ZnNiGe2O6 in C2/c was studied in r2SCAN+U, where its net magnetic moment μ equals 0.00 μB/atom.
Ti2CoIr2CuGa2 in P-4m2 was studied in r²SCAN, where its net magnetic moment μ equals 0.00 μB/atom.
Within r2SCAN+rVV10, PdAu2F8 in C2/m is found to have a net magnetic moment μ of 0.00 μB/atom.
(NH4)2Co[B6O7(OH)6]2·4H2O in P-1 was studied in r2SCAN+U+rVV10, where its net magnetic moment μ equals 0.04 μB/atom.
Within r²SCAN, Hf4PdZn3 in P4/mmm is found to have a net magnetic moment μ of 0.08 μB/atom.
Within r²SCAN, Ni2Pt3Cu3 in Immm is found to have a net magnetic moment μ of 0.00 μB/atom.
Within r²SCAN, Sc3Sb in Pmmn is found to have a net magnetic moment μ of 0.00 μB/atom.
Rb3PuF6 in P2_1/c was studied in r2SCAN+U, where its net magnetic moment μ equals 0.50 μB/atom.
Within r²SCAN, GdMgAg in P-62m is found to have a net magnetic moment μ of 0.00 μB/atom.
Within r²SCAN, Ni12CuSn3 in P4/mmm is found to have a net magnetic moment μ of 0.18 μB/atom.
Within r²SCAN, Hf10MnSb5 in I422 is found to have a net magnetic moment μ of 0.00 μB/atom.
Within r²SCAN, U3HfZr2N6 in C2/m is found to have a net magnetic moment μ of 0.54 μB/atom.
Within r2SCAN+U+rVV10, SrFeCl4 in I4_122 is found to have a net magnetic moment μ of 0.00 μB/atom.
Rb4ScU3S8 in R-3m was studied in r2SCAN+rVV10, where its net magnetic moment μ equals 0.00 μB/atom.
Within r²SCAN, BaAm2Si2S8 in Cc is found to have a net magnetic moment μ of 0.92 μB/atom.
Rb4Pa3NpO12 in Im-3m was studied in r²SCAN, where its net magnetic moment μ equals 0.00 μB/atom.
Co3Ga4 in C2/m was studied in r²SCAN, where its net magnetic moment μ equals 0.42 μB/atom.
Ti5FeIr6 in Immm was studied in r²SCAN, where its net magnetic moment μ equals 0.17 μB/atom.
Within r²SCAN, RbK2CuF6 in P21/c is found to have a net magnetic moment μ of 0.00 μB/atom.
Within r2SCAN+U, NbVF6 in Fm-3m is found to have a net magnetic moment μ of 0.00 μB/atom.
ordered K0.25Li0.75CuF3 in C2/m was studied in r²SCAN, where its net magnetic moment μ equals 0.00 μB/atom.
Within r2SCAN+rVV10, KNaTcBr6 in P-31c is found to have a net magnetic moment μ of 0.00 μB/atom.
Within r²SCAN, Sc8NiZn2 in C2/m is found to have a net magnetic moment μ of 0.00 μB/atom.
PbGaNpCl6 in P-31c was studied in r2SCAN+U, where its net magnetic moment μ equals 0.44 μB/atom.